Computed values

Crystal	Symmetry	System	Functional	Remark	Result
Ti2Ta2GeSi	P4mm	neutral Ge vacancy, 24-atom cell	r²SCAN	-	density of states within about 0.4 eV of the Fermi energy 0.722 states/eV per atom
Sr2AlNbO6	Fm-3m	Rh-on-Al substitution (RhAl), 1 out of 4	r²SCAN	-	ΔE_sub 6.23 eV
Ca2Pd2Bi	C2/c	(010) surface, 11.3 Å thick film	r²SCAN	-	mean NN distance 2.785 angstrom; vertical distance between the film's topmost and bottommost nuclei 9.781 angstrom; shortest interatomic distance d_min 2.639 angstrom
TaNb2	Cmmm	-	r2SCAN+SOC	-	density of states within about 0.2 eV of the Fermi energy 1.404 states/eV per atom
CsTl2NbTe4	I-42m	(100) surface, 12.3 Å thick film	LDA	-	theoretical direct gap Eg,dir 1.100 eV
CdZnS2	I-42d	(110) surface, 4.0 Å thick film	HSE12s	-	EA 3.32 eV
Zr4NbCN4	R-3m	neutral Nb-on-Zr antisite (next to 3 C and 3 N), 30-atom cell, from the pure elements	GGA-PBEsol	doubtful: it relaxed to a cell whose proportions differ from the given one's by over 8%	formation enthalpy 1.03 eV
RbKCd2As2	P-3m1	neutral K-on-Rb antisite, 24-atom cell	MS0	-	theoretical HOMO-LUMO energy gap ΔEHL 0.000 eV
La2OS2	Cmc21	(010) surface, 7.6 Å film	HSE	-	theoretical direct gap Eg,dir 3.147 eV
YZnGa2	P4/mmm	neutral Y interstitial (Y_i), 32 atoms per supercell	GGA-PBEsol	-	density of states within about 0.4 eV of the Fermi energy 0.445 states/eV per atom
MgAgBi	P4/nmm	-	r2SCAN+D3(BJ)	-	average volume per atom 23.0 Å^3/atom
brownmillerite Sr2In2O5	Ima2	-	rSCAN	-	theoretical maximum gap around the Fermi energy 1.441 eV; theoretical HOMO-LUMO energy gap ΔEHL 1.441 eV